First-principles data

monoclinic In2Ag2GeS6(001) slab in Cc, No. 9 | r2SCAN+rVV10 | surface energy: 0.57 J/m²
AgMg2GaSe4 in I-42m | HSE06 hybrid DFT | highest vibration at Γ, without the longitudinal shift, in HSE06: 279 cm⁻¹ | strength of the strongest infrared line in HSE06: 695 km/mol per formula unit | strength per volume of all the infrared lines in HSE06: 8.73 km/mol per Å³ | share of the strongest infrared line in the strength of all, in HSE06: 39 % | frequency of the strongest infrared line in HSE06: 277 cm⁻¹
tetragonal In11Se16(113) slab in P-4m2, No. 115 | r2SCAN meta-GGA | surface energy: 0.30 J/m²
tetragonal Nb3Sr4O10 in I4/mmm, No. 139 | r2SCAN meta-GGA | contrast of the reflectance between polarisations at 633 nm: 31 points | mean ε2 of the transitions between bands from 800 to 2500 nm: 9.3 | mean absorption of a small sphere in water from 700 to 1350 nm: 51.0 μm² per μm³ | mean absorption of a small sphere in water from 400 to 700 nm: 6.5 μm² per μm³
hexagonal Ga2FeZr6 in P-62m, No. 189, double counting: fixed, kelvin: 600 | r2SCAN+DMFT at 600 K with a fixed double counting | magnetic ions' share of the states at the poorer edge of the gap by DMFT, taken as 0 if there is no gap or a wide band sets it: 0.00 %
Ca3CdO4 in Cmmm | r2SCAN+rVV10 | lattice thermal conductivity in its best direction at 300 K by the Boltzmann equation in r2SCAN: 12.58 W/(m K)
tetragonal Au2BeSiTe4 in I-4, No. 82 | r2SCAN+rVV10 | shear modulus: 24 GPa | Young's modulus: 65 GPa
Rb2LiGaF6 in R-3m | DD-RSH-CAM with spin-orbit coupling | calculated excess of the least direct gap over the band gap by DD-RSH-CAM: 0.00 eV
Fe5(PO4)4 in P-1 | r2SCAN+U (remark: the magnetic order is undecided) | largest atomic moment: 3.93 μB | magnetisation: 0.16 T | lead of parallel spins over the best other order: -22 meV per magnetic atom
orthorhombic In4Cu2Sc5 in Pbam, No. 55 | r2SCAN, with independent particles | film's extinction coefficient k at 365 nm: 2.29 | film's refractive index n at 365 nm: 2.33
monoclinic ordered BeSnAs1.5P0.5 in C2, No. 5 | r2SCAN+rVV10 | density: 4.96 g/cm³ | energy above competing phases: 2 meV/atom | cohesive energy: 3.69 eV/atom
monoclinic La3As2Te in C2/m, No. 12, spin-orbit: if heavy | the Boltzmann equation for a metal (on r2SCAN's electron-phonon coupling, with PBEsol's spin-orbit correction) | phonon-limited resistivity at 300 K in r2SCAN, with any correction for spin-orbit coupling: 25.90 μΩ cm | phonon-limited resistivity at 300 K along the best direction in r2SCAN, with any correction for spin-orbit coupling: 25.20 μΩ cm | ratio of the highest to the lowest resistivity by direction in r2SCAN, with any correction for spin-orbit coupling: 1.06 | mean free path of electrons at 300 K in r2SCAN, with any correction for spin-orbit coupling: 10.6 nm | Drude lifetime of the electrons at 300 K in r2SCAN, with any correction for spin-orbit coupling: 16.2 fs | resistivity at 300 K of a square wire 8 nm wide in r2SCAN, with any correction for spin-orbit coupling: 58.2 μΩ cm